* Hg2CuTi-type CoTi2Si, on the lattice of Ti2CoGa: DFT (LDA) density of states within about 0.2 eV of the Fermi level 0.794 states/eV per atom, mean Fermi velocity 1.346 10⁵ m/s, spin polarisation near the Fermi level 30.94 %, largest spin moment on one atom 1.329 μB
* Rh2Cr (Immm, no. 71), on the lattice of MoRh2: r²SCAN+rVV10 (remark: doubtful) density of states within about 0.2 eV of the Fermi level 1.013 states/eV per atom, mean Fermi velocity 3.699 10⁵ m/s, spin polarisation near the Fermi level 21.43 %, largest spin moment on one atom 3.115 μB
* Ga3Cu2Ca (P6/mmm, no. 191): DFT (PBEsol) density of states within about 0.2 eV of the Fermi level 0.250 states/eV per atom, shear modulus (Hill average) 55.19 GPa, Young's modulus (Hill average) 136.3 GPa, elastic constant C11 143.5 GPa, elastic constant C12 48.56 GPa, elastic constant C13 48.64 GPa
* V5Pd (Cmmm), -1.5% uniaxial strain along [001]: MS-B86bl density of states within about 0.2 eV of the Fermi level 0.895 states/eV per atom
* Cu5Ag (P-62m, no. 189): DFT (LDA) density of states within about 0.2 eV of the Fermi level 0.296 states/eV per atom
* TaPt3Zn2 (P4/mmm): DFT (r2SCAN) density of states within about 0.2 eV of the Fermi level 0.344 states/eV per atom
* AgRh2Ti3 (P4/mmm, no. 123): r²SCAN+SOC (remark: doubtful) density of states within about 0.2 eV of the Fermi level 0.810 states/eV per atom
* AgNaK2F6 (Fm-3m, no. 225), on the lattice of K2NaCuF6: MS1 (remark: doubtful: a missing or small moment may come from starting with too little spin, or none) density of states within about 0.2 eV of the Fermi level 0.887 states/eV per atom